Computed values

[r2SCAN+rVV10] α-cristobalite SiO2(101) with 4.9 Si-CH3 per nm², etch step (*O)3Si(CH3) + H2O(g) → (*O)2Si(CH3)(OH) + *OH (H2O breaking the Si-O back bond), 1.63 nm² cell (remark: this method missed its lab check on barriers; a lower path may exist): activation energy from the adsorbed state = 1.83 eV, saddle-point energy relative to the separated-reactant asymptote = 1.42 eV, energy barrier for the reverse reaction = 0.43 eV, largest energy rise from any state to a later one on the reaction profile (overall barrier) = 1.83 eV
[r2SCAN+rVV10] clean Si(001)-2×1, reaction SbCl3(g) → SbCl2* + Cl* (dissociative adsorption; the two halves go to the two atoms of one dimer) at whichever two nearby dimer atoms give the lowest path (bare Si and bare Si), 2.36 nm² cell (remark: this method missed its lab check on barriers; no saddle was found; the barrier from the intact adsorbed state is unknown): energy barrier measured from the start of the path = 0.00 eV
[rev-vdW-DF2//r2SCAN+rVV10] clean Ge(001) 2×1, reaction PH3(g) → PH2* + H* (dissociative adsorption; PH2 goes to the Si atom and H to the Ge atom) at the two atoms of one dimer (bare Ge and bare Si), 2.56 nm² cell (remark: r2SCAN+rVV10 missed its lab check on barriers): activation energy from the adsorbed state = 0.81 eV, ΔETS with reactants at infinite separation as reference = -0.20 eV, activation energy for the back reaction = 1.30 eV
[r2SCAN+rVV10] Cl-covered Si(001)-2×1, strained by +3.0% in its plane, reaction C (second layer) + Si (top layer) → C (top layer) + Si (second layer) (direct exchange between the top two layers; the two bonded atoms swap places directly, with no adatom or vacancy to help), 2.51 nm² cell (remark: not checked against measurements): energy barrier = 2.41 eV, reverse barrier from an intermediate = 1.30 eV
[rev-vdW-DF2//r2SCAN+rVV10] non-crystalline HfO2 with 6.7 surface OH groups per square nanometer, reaction O-[C4H12NSi]* + Hf(MeCp)2Me2 → O-Hf(MeCp)2Me* + [C4H12NSi]Me (Hf(MeCp)2Me2 = dimethylbis(methylcyclopentadienyl)hafnium) at a full inhibitor layer of bis(dimethylamino)dimethylsilane (bound by SiMe2(NMe2)2 + H* → SiC4H12N* + C2H7N; 1.7 per nm²), 1.19 nm² cell (remark: not checked against measurements; crowded by its periodic images; from a constrained structure, not a true saddle; one patch of a glass that a learned potential made; other bonds change too): activation barrier from the adsorbed state = 3.75 eV
[rev-vdW-DF2//r2SCAN+rVV10] pristine TiN(100), reaction [C5H7O2]* + MoCl5 → Cl* + [C5H7O2]MoCl4* at a full inhibitor layer of acetylacetone (enol) (bound by Hacac → C5H7O2* + ½ H2; 3.4 per nm²), 1.78 nm² cell (remark: not checked against measurements; from a constrained structure, not a true saddle; the adsorbed precursor is ionized, so this holds only at about one per cell): activation barrier from the adsorbed state = 2.41 eV
[r2SCAN+rVV10] amorphous Si3N4 surface with 4.3 NH2 nm⁻² and 4.3 NH nm⁻², reaction N-H* + SiH(NMe2)3 → N-Si(NMe2)3* + H2 (SiH(NMe2)3 = tris(dimethylamino)silane), 1.16 nm² cell (remark: this method missed its lab check on barriers; its edge-sharing tetrahedra may be unusually reactive; one patch of a glass that a learned potential made; the adsorbed and transition states count from slightly different forms of the surface; the slab has a lower form): activation barrier from the adsorbed state = 1.84 eV
[r2SCAN+rVV10] H-covered In0.5Ga0.5P(001)-2×2, reaction GaCH3(g) + H* → GaH(CH3)* (insertion in a surface bond) at a surface P atom, one H on each dimer, 1.28 nm² cell (remark: not checked against measurements; one random arrangement of the alloy): activation energy from the adsorbed state = 0.52 eV, ΔETS with reactants at infinite separation as reference = -0.37 eV, activation energy for the back reaction = 1.30 eV
[HSE06-D3(BJ)//r2SCAN+rVV10] AlN(10-10) fully covered by NH2 on the top Al sites and H on the top N sites, one per site, reaction N-H* + N-Hf(NH2)3* → (N)2Hf(NH2)2* + NH3 (condensation; following N-H* + HfCl4 → N-HfCl3* + HCl and then N-HfCl3* + NH3 → N-HfCl2(NH2)* + HCl and then N-HfCl2(NH2)* + NH3 → N-HfCl(NH2)2* + HCl and then N-HfCl(NH2)2* + NH3 → N-Hf(NH2)3* + HCl; the grafted Hf is bonded to one NH and one NH2 of the surface), 0.93 nm² cell (remark: not checked against measurements): energy barrier = 0.46 eV, reverse activation energy from the adsorbed products = 0.26 eV, maximum uphill energy along the full pathway through desorption, from any state to any later one = 1.45 eV
[r2SCAN+rVV10] fluorinated rutile SnO2(110), with 4.7 terminal F and 4.7 bridging F per nm², etch step *SnF + *O + HF(g) + HF(g) → *SnF-F + *O-H + HF(g) (HF splitting its H-F bond over SnF and O, with a second HF as the proton's relay), 1.29 nm² cell (remark: not checked against measurements; a higher saddle may lie on the way; sensitive to the slab's thickness; the saddle covers only a later part of the step): activation energy from the adsorbed state = 1.36 eV, saddle-point energy relative to the separated-reactant asymptote = 0.37 eV